At the PET-OMat-S+D3(BJ) (machine-learned potential) level, W2AlGaSe8 [Cm] shows a transverse sound velocity v_t of the polycrystalline aggregate of 2.089 km s⁻¹ and an elastic Debye temperature θ_D of 251.3 K.